Calculated properties

With DFT-LDA, we obtain for ordered W0.5Mo0.5Se0.125S0.125Te1.75 (P1, No. 1) (remark: doubtful: it includes the strain energy of another functional's geometry) a mixing enthalpy with respect to Cm W2Mo2SeTe7 and Cm W2Mo2STe7 of -0.372 meV/atom.